DFT results

| Formula | Symmetry | System | Theory | Energy of substitution [eV] |
|---|---|---|---|---|
| GaTi2C | R3m | B_C defect, sublattice concentration 1/7 | PET-OMAD-S (machine-learned potential) | 1.52 |